compound	space group	case	theory	remark	result
B₃As₂Sb	#44	-	DFT-LDA	-	theoretical minimum direct band gap 1.323 eV
AgAl5	C2/m	Pd substituting for Ag, 1 in 6	r2SCAN meta-GGA	-	density of electronic states g(E) within roughly 0.4 eV on either side of the Fermi level 0.319 states/eV per atom
Ge₂Si	#12	Al incorporated on the Ge sublattice (next to 3 Ge and 1 Si), biaxial ε_∥ = +0.5% in (001) ({311} in cubic indices), 1/24 substitution	PW91	doubtful: it includes the strain energy of another functional's geometry	substitutional energy 0.21 eV
GaInAsBi	#160	(11-20) surface, 6.7 Å thick layer	DFT (PBE)	-	theoretical minimum direct band gap 0.283 eV
ordered Zr₀.₂₅Ti₀.₇₅O₂	#65	-	HSE06 hybrid DFT	-	theoretical minimum direct band gap 3.736 eV
SbBr₃	#12	2D sheet, layer count 4	HSE06 hybrid DFT	-	conduction band minimum below the vacuum level 4.13 eV
B2 CoAl	Pm-3m	(110) surface, 10.0 Å film	DFT (PBE)	doubtful: it includes the strain energy of another functional's geometry	surface formation energy 2.13 J/m²
ordered InBr₀.₅I₀.₅	#38	-	DFT (PBEsol)	-	bulk modulus B_0 22 GPa